Crystal & Symmetry & Functional & Result \\
\hline
tetragonal HfNbMnFe & P4mm & DFT-r2SCAN & mean Bader charge (Hf) 1.21 e; mean Bader charge (Nb) 0.76 e; mean Bader charge (Mn) -0.92 e; mean Bader charge (Fe) -1.05 e \\
cubic MgNi$_{4}$Cu & F$\bar{4}$3m & DFT-r2SCAN & mean Bader charge (Mg) 1.63 e; mean Bader charge (Ni) -0.40 e; mean Bader charge (Cu) -0.03 e \\
orthorhombic La$_{2}$Sc$_{2}$O$_{5}$ & Imma & DFT-r2SCAN & mean Bader charge (La) 1.87 e; mean Bader charge (Sc) 1.66 e; mean Bader charge (O) -1.41 e \\
trigonal Mg$_{3}$BiSb & P3m1 & r2SCAN+rVV10 & mean Bader charge (Mg) 1.56 e; mean Bader charge (Bi) -2.29 e; mean Bader charge (Sb) -2.38 e \\
tetragonal Sr$_{3}$Ag$_{2}$In & P4/mmm & DFT-r2SCAN & mean Bader charge (Sr) 1.28 e; mean Bader charge (Ag) -1.25 e; mean Bader charge (In) -1.34 e \\
orthorhombic NiCmO$_{3}$ & Pnma & r2SCAN+U & mean Bader charge (Ni) 1.42 e; mean Bader charge (Cm) 2.17 e; mean Bader charge (O) -1.20 e \\
orthorhombic Sr$_{5}$Pd$_{2}$Ag$_{2}$ & Cmce & DFT-r2SCAN & mean Bader charge (Sr) 1.26 e; mean Bader charge (Pd) -1.70 e; mean Bader charge (Ag) -1.46 e \\
tetragonal Zr$_{2}$Co$_{2}$Zn & P4/mbm & DFT-r2SCAN & mean Bader charge (Zr) 1.43 e; mean Bader charge (Co) -1.15 e; mean Bader charge (Zn) -0.55 e \\
tetragonal WNi$_{9}$In$_{2}$ & P4/mmm & DFT-r2SCAN & mean Bader charge (W) 0.85 e; mean Bader charge (Ni) -0.21 e; mean Bader charge (In) 0.53 e \\
tetragonal Zr$_{4}$GaSb & P4/mcc & DFT-r2SCAN & mean Bader charge (Zr) 0.76 e; mean Bader charge (Ga) -1.64 e; mean Bader charge (Sb) -1.41 e \\
tetragonal Ta$_{2}$FeCoIr$_{2}$Zn$_{2}$ & P$\bar{4}$m2 & DFT-r2SCAN & mean Bader charge (Ta) 1.39 e; mean Bader charge (Fe) -0.02 e; mean Bader charge (Co) -0.17 e; mean Bader charge (Ir) -1.59 e; mean Bader charge (Zn) 0.29 e \\
cubic La$_{4}$PdAl$_{12}$ & Im$\bar{3}$m & DFT-r2SCAN & mean Bader charge (La) 1.06 e; mean Bader charge (Pd) -2.31 e; mean Bader charge (Al) -0.16 e \\